Q: What does r²SCAN on HSE06 geometries give for Ca on Ga's site next to In on Ga's site in wurtzite GaN (P63mc) (charge 0, spin 1/2, about C1 symmetry, nucleus: Ga with 4 N at 1.93 to 1.96 Å, 1.96 Å from the atom with the most spin) (remark: the isotropic part lacks core polarization; in a test radical the isotropic part was over 25% off the all-electron value)?
A: The isotropic ⁶⁹Ga hyperfine coupling a is -87.9 MHz and the axial ⁶⁹Ga hyperfine coupling b (A∥ = a + 2b) is 2.04 MHz.

Task: estimate the DFT (r2SCAN) result for a Zn atom (bonded to 4 O; 3.98 Å from the defect) at an O vacancy with one H 3.5 Å away (charge -1; as H on metal; the missing O was bonded to 2 Ga and 1 Zn; the metals nearest to the vacant site are Ga at 1.3 Å, Ga at 1.8 Å, Zn at 2.1 Å, Ga at 3.2 Å and Ga at 3.5 Å) in amorphous Ga-Zn oxide (Ga:Zn = 2:1) (remark: such values missed their lab check; a learned potential made the glass; metals trap two of the electrons).
Answer: quadrupole coupling C_Q of ⁶⁷Zn 36.7 MHz and field-gradient asymmetry η 0.38

Q: What does HSEsol give for the Ga–Si complex (GaGe–SiGe) in rutile germanium oxide (P4_2/mnm) (in its lowest form at each charge) (remark: the supercell may bias an open shell's anisotropy; not checked against measurements)?
A: The lowest principal value of the elastic dipole (positive if it expands the crystal) (charge 0) is -3.0 eV, the middle principal value of the elastic dipole (positive if it expands the crystal) (charge 0) is -2.4 eV and the highest principal value of the elastic dipole (positive if it expands the crystal) (charge 0) is 0.4 eV.

Task: estimate the r²SCAN on HSE06 geometries result for the Al–C complex (Al_C–C_i) in diamond (carbon) (charge -2, spin 1/2, about Cs symmetry, nucleus: C with 4 C at 1.44 to 1.58 Å, 2.22 Å from the atom with the most spin, mean of 2 alike) (remark: in a test radical the isotropic part was over 25% off the all-electron value).
Answer: isotropic ¹³C hyperfine coupling a 72.7 MHz and axial ¹³C hyperfine coupling b (A∥ = a + 2b) 5.41 MHz